Simulation summary

a-InGaZnO<sub>4</sub> at a low density of 5.24 g/cm³, O atom (bonded to 1 In and 2 Ga; 2.91 Å from the defect) at an O vacancy holding one H (charge +1; as H on metal; the missing O was bonded to 1 Ga and 2 Zn; nearest metals Ga at 1.9 Å, Zn at 2.1 Å, Zn at 2.2 Å, Zn at 3.0 Å and Ga at 3.0 Å) / LAK on r²SCAN geometries (remark: such values missed their lab check; a learned potential made the glass; includes a lasting rearrangement of the glass) / quadrupole coupling C_Q of ¹⁷O 5.44 MHz